First-principles data

Compound & Case & Method & Remark & Harmonic frequency ω [cm⁻¹] & Morse-corrected vibrational frequency [cm⁻¹] & Harmonic vibrational frequency upon H-to-D isotopic substitution [cm⁻¹] \\
\hline
(101)-oriented alpha-cristobalite SiO2 with 4.9 Q3 Si-OH surface sites per nm² & band of the O-H stretch of OH bonded to Si (one mode per cell) at the reacting site before the step O-SiMe3* + SiH2(NEt2)2 → O-SiH2(NEt2)* + SiMe3(NEt2) (earlier: SiMe3(NMe2) binds at O-H and loses NMe2 as HNMe2), cell area 1.6 nm² & r²SCAN+rVV10 & such values missed their lab check in r2SCAN+rVV10 & 3783 & 3595 & 2755 \\